Computed values

## adsorbate-free Ru(0001) against model SiOCH (methylated a-SiO2, 2.8 Si-bound CH3 and 1.4 OH per square nanometre), initial uptake of bis(ethylcyclopentadienyl)ruthenium after the inhibitor trimethoxy(propyl)silane (100 Pa; a full layer wherever it stays), precursor partial pressure 10 Pa
transition-state theory on r2SCAN+rVV10 (no better than guessing on published processes) results
remark: this method missed its lab check on sticking probabilities; first steps on ideal surfaces, not a film's selectivity; one patch of a glass that a learned potential made; the limits are for a further step that takes 1 s or no time; the slab may have a lower form; this approach missed its lab check on selectivity; uptake on Ru(0001) is rough; uptake on SiOCH may be too high
lower estimate of log10 of the relative uptake rate, Ru(0001) vs. SiOCH, at T = 150 °C: 4.2
upper end of the range of log10(rate on Ru(0001) / rate on SiOCH) for uptake at 150 °C: 8.1